Compound	Symmetry	System	experimental value	Method	Remark	Result
SnGe	I-4m2	+1.2% uniaxial strain along [110]	-	DFT (PBE)	doubtful	E_strain 1.035 meV/atom
Mo2Ru3	P-3m1	-	-	vdW-DF-C09	-	calculated E_gap 0.0 eV
orthorhombic TiTaNi₂Al₄	Pmm2	-	-	DFT (PBEsol)	-	enthalpy of formation -0.3 eV/atom
cubic ordered Ga₀.₂₅Al₀.₇₅N	P-43m	-	-	PBEsol+D3(BJ)	-	average volume per atom 11 Å3/atom
monoclinic CrMnPt₂Cd₂	Pm	-	-	DFT (PBE)	-	unit-cell parameter a 7.810 Å; lattice parameter b 4.335 Å; c-axis length 7.833 Å; density ρ 9.845 g/cm3; ⟨d_NN⟩ 2.696 Å; cell angle beta (conventional cell) 113.3 °
tetragonal SiS₂	I-42d	-	-	HSE06+D3(BJ)	-	calculated E_g^dir 4.462 eV
rhombohedral Ni₃Cu₃Sn₂	R-3m	at 5 GPa	-	PET-OMat-S (machine-learned potential)	-	average volume per atom 13 Å3/atom
Co5Cu	P-3m1	-1.6% biaxial strain in the (0001) plane	-	WC	-	mean density of states in a window of roughly ±0.2 eV centred on E_F 1.041 states/eV per atom; spin polarisation in the vicinity of the Fermi level -68.26 %; largest atomic spin magnetic moment 1.682 μB
tetragonal Nb₂Ti₃N₅	I4/mmm	+1% strain applied along the [100] axis	-	DFT (PBEsol)	-	average volume per atom 10 Å3/atom
1T-TiSe₂	-	(0001) in-plane biaxial strain of +0.75%	-	DFT-LDA	-	mean density of states in a window of roughly ±0.2 eV centred on E_F 0.323 states/eV per atom; mean Fermi speed 4.087 10⁵ m/s; E_strain 0.959 meV/atom; average of the two in-plane principal stresses (tension taken as positive) 1.076 GPa
1T-PdTe₂	-	applied [1-100]–[0001] shear of +1.12%	-	optB88-vdW	-	lowest ω_opt(Γ) (< 0 if imaginary) 52.77 cm-1
cubic FeRhNi₂	F-43m	-	-	DFT (PBEsol)	-	mean density of states in a window of roughly ±0.2 eV centred on E_F 1.327 states/eV per atom; mean Fermi speed 1.750 10⁵ m/s; largest atomic spin magnetic moment 2.917 μB
rutile HfO2	P42/mnm	-	HfO2 (phase not stated): formation enthalpy -1118 kJ/mol	WC	-	enthalpy of formation -3.5 eV/atom
hexagonal MoReSe₄	P-6m2	-	-	r2SCAN meta-GGA	-	mean density of states in a window of roughly ±0.2 eV centred on E_F 0.548 states/eV per atom
LaYTi2O6	P4/mmm	on the lattice of LaYAl2O6	-	DFT (PBE)	-	⟨d_NN⟩ 2.037 Å; average nearest-neighbor distance at the 6-coordinate Ti site 1.884 Å
rhombohedral ordered Ta₀.₅Nb₀.₅C	R-3m	at 6 GPa	-	r2SCAN meta-GGA	-	average volume per atom 11 Å3/atom
Ti4Se3Te5	Pm	-	-	r2SCAN+D3(BJ)	-	enthalpy of formation -1.0 eV/atom
TiS2	P-3m1	on the lattice of SnS2	-	MS2	-	calculated E_g^dir 0.539 eV
SnGeSe4	P-3m1	-1% biaxial strain in the (0001) plane	-	r2SCAN+D3(BJ)	-	E_strain 2.364 meV/atom; average of the two in-plane principal stresses (tension taken as positive) -1.492 GPa
MoReS3Se	P3m1	+1.5% biaxial strain in the (0001) plane, other dimensions held	-	rev-vdW-DF2	-	mean density of states in a window of roughly ±0.2 eV centred on E_F 0.475 states/eV per atom
PtFeNi6	Fm-3m	-1.5% biaxial strain in the (001) plane	-	PET-OMat-S (machine-learned potential)	-	average volume per atom 11 Å3/atom
tetragonal ordered Sn₀.₁₂₅Si₀.₈₇₅	P-4m2	-	-	r2SCAN meta-GGA	-	average volume per atom 22 Å3/atom
TaNbP2	Pc	-	-	PET-OMat-S+D3(BJ) (machine-learned potential)	-	average volume per atom 16 Å3/atom
orthorhombic YScGaN₃	Imm2	in the unit cell of YScInN₃	-	DFT-LDA	-	calculated E_gap 1.1 eV